Calculated properties

## Al3Co2Hf3Rh (P-62m)
DFT-PBEsol results
energy of formation: -0.65 eV per atom